First-principles data

r2SCAN+rVV10//rev-vdW-DF2 gives the reaction RuO(MeCp)* → Ru(MeCp)* + O* on Ru(0001) (remark: the same calculation in rev-vdW-DF2 missed its lab check) an energy barrier for the surface reaction from the adsorbed initial state of 0.18 eV.

optB88-vdW//rev-vdW-DF2 gives cyclo[C(C)CCHCHCH](ads) → CCHCHCHCC(ads) on Rh(211) (remark: the same calculation in rev-vdW-DF2 missed its lab check) an energy barrier for the surface reaction from the adsorbed initial state of 0.74 eV.

r2SCAN+rVV10//rev-vdW-DF2 predicts that the reaction Mo(C6H6)2* → Mo(cyclo[CCHCHCHCHCH])(C6H6)* + H* on Mo(110) precovered with 9.1 NH per nm² (1.75 nm² cell) (remark: the same calculation in rev-vdW-DF2 missed its lab check on clean surfaces' barriers; the layer rearranges into a higher form than its reference, and a lower one may exist; the barrier may be too high, as the path starts above the reactants' lowest state) has an energy barrier for the surface reaction from the adsorbed initial state of 1.04 eV.

r2SCAN+rVV10//rev-vdW-DF2 predicts that the reaction Ir(Me-amd)* → Ir(CH3NC(CH3)NCH2)* + H* on Ir(111) (Me-amd: N,N'-dimethylacetamidinate) (remark: the same calculation in rev-vdW-DF2 missed its lab check) has an energy barrier for the surface reaction from the adsorbed initial state of 0.73 eV.

optB88-vdW//rev-vdW-DF2 gives the reaction MoCl5* → MoCl4* + Cl* on Mo/N-terminated β-Mo2N(001) (remark: the same calculation in rev-vdW-DF2 missed its lab check; it probably has a faster way to split) an energy barrier for the surface reaction from the adsorbed initial state of 0.30 eV and an apparent activation energy relative to the gas-phase reactant of -6.43 eV.

optB88-vdW//rev-vdW-DF2 predicts that the reaction Ta(HCl)NCl* → TaNCl* + HCl* on N-terminated ε-TaN(10-11) (remark: the same calculation in rev-vdW-DF2 missed its lab check; a reactant or product has no intact minimum) has an energy barrier for the surface reaction from the adsorbed initial state of 0.34 eV.